amorphous SiO2 with 4.1 OH per nm², reaction O-H* + Ru(cymene)(chd) → O-Ru(chd)(cymene·H)* (Ru(cymene)(chd) = (1,3-cyclohexadiene)(p-cymene)ruthenium) at a full inhibitor layer of acetic acid (bound by AcOH + OH* → C2H3O2* + H2O; 3.4 per nm²), 1.45 nm² cell by optB88-vdW//r2SCAN+rVV10 (remark: not checked against measurements; one patch of a glass that a learned potential made; the slab has a lower form) -> reaction energy (from the separated reactants to the adsorbed products) 0.78 eV
N2H4(ads) → NH2NH(ads) + H(ads) on HfN(100) with mixed Hf/N termination by RPBE//rev-vdW-DF2 (remark: not checked against measurements; the program warned about an electronic state) -> reaction energy (each species adsorbed separately) -0.90 eV
surface reaction W(C2H5)F4_ads → W(C2H5)F3_ads + F_ads on single-crystal W(110) by RPBE//rev-vdW-DF2 (remark: this method puts whole depositions too far uphill) -> reaction energy (each species adsorbed separately) -0.52 eV
decomposition of adsorbed CCHCCHC to adsorbed CCHC and adsorbed CHC on the Co(0001) surface by RPBE//rev-vdW-DF2 (remark: not checked against measurements) -> reaction energy (each species adsorbed separately) 0.33 eV